Calculated properties

Calculations on Ce<sub>2</sub>Rh<sub>2</sub>Ga (C2/c, #15) with r2SCAN yield a Ga 4s electron count per atom (filled states) of 1.1, an E<sub>F</sub>-referenced center of mass of the occupied Ga 4s partial DOS of -6.73 eV, a Ga 4p electron count per atom (filled states) of 2.0 and an E<sub>F</sub>-referenced center of mass of the occupied Ga 4p partial DOS of -2.41 eV.